Simulation summary

TM predicts that a neutral silver antisite on the palladium site (site 2 of 4) in NbPd$_{9}$Ag$_{2}$ (P4/mmm) (24-atom cell, from the pure elements) (remark: doubtful: it includes the strain energy of another functional's geometry) has a formation energy E$_{f}$ of -0.14 eV.